## WC (F-43m)
PBE results
E_f: 0.47 eV atom⁻¹
experimental value: WC (P-6m2): formation enthalpy = -40.2 kJ/mol (298 K)

## La5ScO9 (R3)
SevenNet-l3i5+D3(BJ) (machine-learned potential) results
E_f: -3.50 eV atom⁻¹

## monoclinic ScBP2 (C2/m, monoclinic)
SCAN results
remark: doubtful: it includes the strain energy of another functional's geometry
E_f: -0.65 eV atom⁻¹

## monoclinic ordered Sn1.5Ge1.5N4 (Pm, monoclinic)
PBEsol results
remark: doubtful: it includes the strain energy of another functional's geometry
E_f: 0.05 eV atom⁻¹

## orthorhombic BaPbHf2O6 (Amm2, orthorhombic)
PBE results
E_f: -3.04 eV atom⁻¹

## cubic RuCoNi2 (F-43m, cubic)
PBE results
E_f: 0.23 eV atom⁻¹

## orthorhombic Au3Ag3Sn2 (Pmm2, orthorhombic)
PBEsol results
E_f: 0.03 eV atom⁻¹

## trigonal Al3NPAs (P3m1, trigonal)
SevenNet-l3i5 (machine-learned potential) results
E_f: -0.55 eV atom⁻¹

## tetragonal TaTiCN (P4/mmm, tetragonal)
PET-MAD-S 1.6 (machine-learned potential) results
E_f: -1.23 eV atom⁻¹

## EuPbTe2 (R-3m)
PBE results
E_f: -1.03 eV atom⁻¹

## hexagonal Tl2VCS (P-6m2, hexagonal), FM spin arrangement
SCAN results
remark: doubtful
E_f: 0.16 eV atom⁻¹

## tetragonal Ni2FeMo (P4/mmm, tetragonal)
PBE results
E_f: -0.02 eV atom⁻¹

## tetragonal Hf2SnSiO8 (I-4m2, tetragonal)
LDA results
remark: doubtful: it includes the strain energy of another functional's geometry
E_f: -3.08 eV atom⁻¹

## hexagonal Zr6BSnSi (P-62m, hexagonal)
LDA results
remark: doubtful: it includes the strain energy of another functional's geometry
E_f: -0.58 eV atom⁻¹

## rhombohedral MoSiC2 (R3m, rhombohedral)
PBE results
E_f: 0.25 eV atom⁻¹

## AlBN2, two-dimensional structure
PET-OMAD-S (machine-learned potential) results
E_f: -0.85 eV atom⁻¹